DFT results

Crystal, Space group, System, Method, Remark, Quadrupole coupling eQVzz/h of ¹⁷O [MHz]
β-trisilicon tetranitride, "P63/m, No. 176", "Al at the Si position paired with interstitial O, charge +1, spin 1, about C1 symmetry, nucleus: O with 1 N at 1.45 Å and 1 Al at 1.92 Å, part of the defect, 3.63 Å from the atom with the most spin", DD-PBE0 on HSE06 geometries, "the sign means little, as η is near 1", -14.3